Compound & Case & Functional & Remark & Result \\
\hline
non-crystalline In-Ga oxide of metal composition In:Ga = 1:2 & O atom (bonded to 1 In and 2 Ga; 3.92 Å from the defect) at an O vacancy holding one H (charge -1; as H on metal; the missing O was bonded to 2 In and 1 Ga; nearest metals In at 1.9 Å, In at 1.9 Å, Ga at 1.9 Å, In at 3.3 Å and Ga at 3.5 Å) & HSE06 on r2SCAN geometries & such values missed their lab check; a learned potential made the glass; metals trap two of the electrons, and in HSE06 such forms are almost never as stable as charge +1 & quadrupole coupling C_Q of ¹⁷O 5.16 MHz \\
amorphous indium gallium zinc oxide with an atomic ratio of In:Ga:Zn = 3:1:1 & O atom (bonded to 1 In and 2 Ga; 2.56 Å from the defect) at interstitial H (charge -1; as a hydroxyl; nearest metals Ga at 2.4 Å, Zn at 2.5 Å, In at 2.6 Å, In at 2.8 Å and In at 2.9 Å) & HSE06 on r2SCAN geometries & such values missed their lab check; a learned potential made the glass; it may ionize in a larger cell; metals trap two of the electrons, and in HSE06 such forms are almost never as stable as charge +1; includes a lasting rearrangement of the glass & quadrupole coupling C_Q of ¹⁷O 6.29 MHz \\
non-crystalline In-Ga oxide of metal composition In:Ga = 1:5 & O atom (bonded to 3 Ga at 1.85 to 1.87 Å) (the lower in coupling of 2 such), sample 3, generated by quenching, no defect introduced & LAK on r2SCAN geometries & such values missed their lab check; a learned potential made the glass & quadrupole coupling C_Q of ¹⁷O -3.60 MHz \\
non-crystalline Ga-Zn oxide of metal composition Ga:Zn = 2:1 & O atom (bonded to 2 Ga and 1 Zn at 1.83 to 1.94 Å), sample 5, generated by quenching, no defect introduced & LAK on r2SCAN geometries & such values missed their lab check; a learned potential made the glass & quadrupole coupling C_Q of ¹⁷O 4.85 MHz \\
amorphous Ga$_2$O$_3$ & O atom (bonded to 4 Ga; to 3 Ga without the defect; 3.77 Å from the defect) at interstitial H (charge -1; as H on metal; nearest metals Ga at 1.6 Å, Ga at 1.8 Å, Ga at 2.8 Å, Ga at 2.9 Å and Ga at 3.0 Å) & LAK on r2SCAN geometries & such values missed their lab check; a learned potential made the glass; usually not the lowest form at this charge & quadrupole coupling C_Q of ¹⁷O -1.61 MHz \\
non-crystalline Ga-Zn oxide of metal composition Ga:Zn = 5:1 & O atom (bonded to 3 Ga at 1.89 to 1.96 Å) (the lower in coupling of 2 such), sample 4, generated by quenching, no defect introduced & LAK on r2SCAN geometries & such values missed their lab check; a learned potential made the glass & quadrupole coupling C_Q of ¹⁷O 3.87 MHz \\
non-crystalline In-Zn oxide of metal composition In:Zn = 5:1 & O atom (bonded to 3 In and 1 Zn at 2.01 to 2.28 Å), sample 6, generated by quenching, no defect introduced & r2SCAN with semicore states & such values missed their lab check; a learned potential made the glass & quadrupole coupling C_Q of ¹⁷O -1.76 MHz \\
non-crystalline In-Zn oxide of metal composition In:Zn = 2:1 & O atom (bonded to 3 In and 1 Zn; 3.72 Å from the defect) at interstitial H (charge -1; as a hydroxyl; nearest metals In at 2.4 Å, In at 2.5 Å, Zn at 2.6 Å, In at 2.7 Å and In at 2.8 Å) & HSE06 on r2SCAN geometries & such values missed their lab check; a learned potential made the glass; it may ionize in a larger cell; metals trap two of the electrons, and in HSE06 such forms are almost never as stable as charge +1; includes a lasting rearrangement of the glass & quadrupole coupling C_Q of ¹⁷O 2.84 MHz \\
amorphous indium gallium zinc oxide with an atomic ratio of In:Ga:Zn = 2:1:3 & O atom (bonded to 2 In, 1 Ga and 1 Zn at 1.88 to 2.38 Å), sample 7, generated by quenching, no defect introduced & r2SCAN with semicore states & such values missed their lab check; a learned potential made the glass & quadrupole coupling C_Q of ¹⁷O 2.29 MHz \\
amorphous In-Ga-Zn oxide (In:Ga:Zn = 2:3:1) & O atom (bonded to 2 Ga and 1 Zn; 2.88 Å from the defect) at an O vacancy (charge +2; the missing O was bonded to 1 In and 2 Ga; nearest metals In at 1.9 Å, Ga at 2.5 Å, Ga at 2.6 Å, Ga at 3.0 Å and Ga at 3.3 Å) & HSE06 on r2SCAN geometries & such values missed their lab check; a learned potential made the glass & quadrupole coupling C_Q of ¹⁷O 5.19 MHz \\
non-crystalline In-Ga oxide of metal composition In:Ga = 1:1 & O atom (bonded to 2 In and 2 Ga; to 2 In and 1 Ga without the defect; 3.39 Å from the defect) at an O vacancy (charge +2; the missing O was bonded to 1 In and 2 Ga; nearest metals Ga at 1.8 Å, In at 1.9 Å, Ga at 2.9 Å, Ga at 3.2 Å and In at 3.7 Å) & LAK on r2SCAN geometries & such values missed their lab check; a learned potential made the glass & quadrupole coupling C_Q of ¹⁷O 2.61 MHz \\
amorphous indium gallium zinc oxide with an atomic ratio of In:Ga:Zn = 5:1:3 & O atom (bonded to 2 In and 2 Zn at 2.00 to 2.20 Å), sample 6, generated by quenching, no defect introduced & LAK on r2SCAN geometries & such values missed their lab check; a learned potential made the glass & quadrupole coupling C_Q of ¹⁷O 2.07 MHz \\
non-crystalline Ga-Zn oxide of metal composition Ga:Zn = 1:1 & O atom (bonded to 1 Ga and 3 Zn; 2.68 Å from the defect) at interstitial H (charge -1; as H on metal; nearest metals Zn at 1.6 Å, Zn at 1.7 Å, Ga at 2.8 Å, Ga at 3.3 Å and Zn at 3.4 Å) & HSE06 on r2SCAN geometries & such values missed their lab check; a learned potential made the glass; usually not the lowest form at this charge; includes a lasting rearrangement of the glass & quadrupole coupling C_Q of ¹⁷O -2.66 MHz \\
non-crystalline In-Zn oxide of metal composition In:Zn = 1:1 & O atom (bonded to 2 In and 1 Zn; 1.52 Å from the defect) at interstitial H (charge +1; as a hydroxyl; nearest metals Zn at 2.5 Å, In at 2.6 Å, In at 2.6 Å, In at 2.7 Å and In at 3.1 Å) & DFT-r2SCAN & such values missed their lab check; a learned potential made the glass; includes a lasting rearrangement of the glass & quadrupole coupling C_Q of ¹⁷O 2.95 MHz; field-gradient asymmetry η 0.30 \\
amorphous indium gallium zinc oxide with an atomic ratio of In:Ga:Zn = 3:2:1 & O atom (bonded to 2 In and 1 Ga at 1.86 to 2.10 Å), sample 5, generated by quenching, no defect introduced & LAK on r2SCAN geometries & such values missed their lab check; a learned potential made the glass & quadrupole coupling C_Q of ¹⁷O 5.01 MHz \\
amorphous indium gallium zinc oxide with an atomic ratio of In:Ga:Zn = 1:2:1 & O atom (bonded to 2 Ga and 1 Zn; 3.06 Å from the defect) at an O vacancy (charge 0; the missing O was bonded to 2 Ga and 1 Zn; nearest metals Zn at 1.6 Å, Ga at 1.7 Å, Ga at 2.3 Å, Ga at 2.8 Å and Zn at 3.7 Å) & DFT-r2SCAN & such values missed their lab check; a learned potential made the glass & quadrupole coupling C_Q of ¹⁷O 5.69 MHz; field-gradient asymmetry η 0.47 \\
amorphous In-Ga-Zn oxide (In:Ga:Zn = 1:4:1) & O atom (bonded to 1 In and 2 Ga; 2.49 Å from the defect) at interstitial H (charge +1; as a hydroxyl; nearest metals Ga at 2.3 Å, Zn at 2.3 Å, Ga at 2.4 Å, Ga at 2.5 Å and In at 2.8 Å) & LAK on r2SCAN geometries & such values missed their lab check; a learned potential made the glass & quadrupole coupling C_Q of ¹⁷O 4.87 MHz \\
amorphous In-Ga-Zn oxide (In:Ga:Zn = 2:1:2) & O atom (bonded to 1 In, 1 Ga and 2 Zn; 3.07 Å from the defect) at interstitial H (charge -1; as a hydroxyl; nearest metals Zn at 2.5 Å, In at 2.7 Å, In at 2.8 Å, In at 3.0 Å and Zn at 3.1 Å) & LAK on r2SCAN geometries & such values missed their lab check; a learned potential made the glass; metals trap two of the electrons, and in HSE06 such forms are almost never as stable as charge +1; includes a lasting rearrangement of the glass & quadrupole coupling C_Q of ¹⁷O 2.46 MHz \\
amorphous indium gallium zinc oxide with an atomic ratio of In:Ga:Zn = 2:1:1 & O atom (bonded to 2 In, 1 Ga and 1 Zn; 2.60 Å from the defect) at an O vacancy (charge +2; the missing O was bonded to 3 In and 1 Ga; nearest metals In at 2.2 Å, In at 2.3 Å, Ga at 2.4 Å, In at 2.5 Å and In at 3.3 Å) & HSE06 on r2SCAN geometries & such values missed their lab check; a learned potential made the glass & quadrupole coupling C_Q of ¹⁷O -3.46 MHz \\
amorphous indium gallium zinc oxide with an atomic ratio of In:Ga:Zn = 1:1:2 & O atom (bonded to 1 Ga and 2 Zn; 3.21 Å from the defect) at an O vacancy holding one H (charge +1; as H on metal; the missing O was bonded to 2 Ga and 1 Zn; nearest metals Ga at 1.8 Å, Zn at 2.2 Å, Ga at 2.9 Å, Zn at 3.1 Å and Zn at 3.2 Å) & LAK on r2SCAN geometries & such values missed their lab check; a learned potential made the glass; includes a lasting rearrangement of the glass & quadrupole coupling C_Q of ¹⁷O 4.07 MHz \\
amorphous In-Ga oxide (In:Ga = 2:1) & O atom (bonded to 4 In; 2.56 Å from the defect) at an O vacancy holding one H (charge +1; as H on metal; the missing O was bonded to 4 In; nearest metals In at 2.2 Å, In at 2.2 Å, In at 2.5 Å, In at 2.6 Å and Ga at 3.6 Å) & DFT-r2SCAN & such values missed their lab check; a learned potential made the glass & quadrupole coupling C_Q of ¹⁷O 3.63 MHz; field-gradient asymmetry η 0.43 \\
non-crystalline Ga-Zn oxide of metal composition Ga:Zn = 1:5 & O atom (bonded to 4 Zn at 1.95 to 2.05 Å), sample 4, generated by quenching, no defect introduced & r2SCAN with semicore states & such values missed their lab check; a learned potential made the glass & quadrupole coupling C_Q of ¹⁷O -0.63 MHz \\
amorphous In-Zn oxide (In:Zn = 1:2) & O atom (bonded to 2 In and 2 Zn; 2.90 Å from the defect) at an O vacancy with two H 4.1 and 4.2 Å away (charge 0; as two H on metals; the missing O was bonded to 4 In; the metals nearest to the vacant site are In at 2.3 Å, In at 2.6 Å, In at 2.6 Å, In at 2.8 Å and Zn at 3.0 Å) & DFT-r2SCAN & such values missed their lab check; a learned potential made the glass & quadrupole coupling C_Q of ¹⁷O -1.93 MHz; field-gradient asymmetry η 0.76 \\
InGaZnO$_4$ (amorphous, quench rate = 270 K/ps) & O atom (bonded to 2 In and 1 Zn; 3.08 Å from the defect) at an O vacancy with one H 2.1 Å away (charge -1; as H on metal; the missing O was bonded to 1 Ga and 3 Zn; the metals nearest to the vacant site are Ga at 1.7 Å, Zn at 1.8 Å, Zn at 2.0 Å, Zn at 2.6 Å and Zn at 2.7 Å) & HSE06 on r2SCAN geometries & such values missed their lab check; a learned potential made the glass; it may ionize in a larger cell; metals trap two of the electrons, and in HSE06 such forms are almost never as stable as charge +1; includes a lasting rearrangement of the glass & quadrupole coupling C_Q of ¹⁷O 4.96 MHz \\
amorphous In-Zn oxide (In:Zn = 1:3) & O atom (bonded to 1 In and 3 Zn; 2.77 Å from the defect) at an O vacancy with one H 3.9 Å away (charge -1; as H on metal; the missing O was bonded to 1 In and 3 Zn; the metals nearest to the vacant site are Zn at 1.5 Å, Zn at 1.7 Å, Zn at 1.8 Å, Zn at 2.6 Å and Zn at 2.9 Å) & HSE06 on r2SCAN geometries & such values missed their lab check; a learned potential made the glass; metals trap two of the electrons, and in HSE06 such forms are almost never as stable as charge +1 & quadrupole coupling C_Q of ¹⁷O 3.19 MHz \\
amorphous In-Ga-Zn oxide (In:Ga:Zn = 10:1:1) & O atom (bonded to 4 In at 2.11 to 2.39 Å), defect-free, quenched sample 5 & LAK on r2SCAN geometries & such values missed their lab check; a learned potential made the glass & quadrupole coupling C_Q of ¹⁷O 3.83 MHz \\
non-crystalline In-Zn oxide of metal composition In:Zn = 1:5 & O atom (bonded to 1 In and 2 Zn; 1.49 Å from the defect) at an O vacancy holding two H (charge +2; as one H on metal and a hydroxyl; the missing O was bonded to 2 In and 2 Zn; nearest metals Zn at 1.9 Å, Zn at 1.9 Å, In at 2.6 Å, In at 2.9 Å and Zn at 3.3 Å) & LAK on r2SCAN geometries & such values missed their lab check; a learned potential made the glass & quadrupole coupling C_Q of ¹⁷O 1.70 MHz \\
amorphous indium gallium zinc oxide with an atomic ratio of In:Ga:Zn = 1:3:6 & O atom (bonded to 1 In, 1 Ga and 2 Zn; 3.31 Å from the defect) at an O vacancy holding one H (charge +1; as H on metal; the missing O was bonded to 4 Zn; nearest metals Zn at 1.8 Å, Zn at 2.1 Å, Zn at 2.7 Å, Zn at 2.8 Å and Ga at 3.5 Å) & DFT-r2SCAN & such values missed their lab check; a learned potential made the glass & quadrupole coupling C_Q of ¹⁷O -3.63 MHz; field-gradient asymmetry η 0.52 \\
non-crystalline In-Ga oxide of metal composition In:Ga = 3:1 & O atom (bonded to 3 In; 2.62 Å from the defect) at interstitial H (charge -1; as H on metal; nearest metals In at 1.7 Å, In at 2.0 Å, In at 3.0 Å, In at 3.3 Å and In at 3.4 Å) & HSE06 on r2SCAN geometries & such values missed their lab check; a learned potential made the glass; usually not the lowest form at this charge & quadrupole coupling C_Q of ¹⁷O 5.25 MHz \\
amorphous indium gallium zinc oxide with an atomic ratio of In:Ga:Zn = 1:3:2 & O atom (bonded to 1 Ga and 2 Zn at 1.80 to 1.98 Å), sample 8, generated by quenching, no defect introduced & r2SCAN with semicore states & such values missed their lab check; a learned potential made the glass & quadrupole coupling C_Q of ¹⁷O 4.50 MHz \\
amorphous Ga-Zn oxide (Ga:Zn = 1:2) & O atom (bonded to 2 Ga and 1 Zn; 3.84 Å from the defect) at interstitial H (charge -1; as a hydroxyl; nearest metals Ga at 2.3 Å, Zn at 2.4 Å, Zn at 2.6 Å, Zn at 2.7 Å and Zn at 3.0 Å) & DFT-r2SCAN & such values missed their lab check; a learned potential made the glass; metals trap two of the electrons, and in HSE06 such forms are almost never as stable as charge +1; includes a lasting rearrangement of the glass & quadrupole coupling C_Q of ¹⁷O 4.73 MHz; field-gradient asymmetry η 0.69 \\
amorphous In2O3 & O atom (bonded to 4 In; 2.76 Å from the defect) at an O vacancy (charge +2; the missing O was bonded to 4 In; nearest metals In at 2.4 Å, In at 2.4 Å, In at 2.4 Å, In at 2.5 Å and In at 3.1 Å) & DFT-r2SCAN & such values missed their lab check; a learned potential made the glass & quadrupole coupling C_Q of ¹⁷O 3.93 MHz; field-gradient asymmetry η 0.26 \\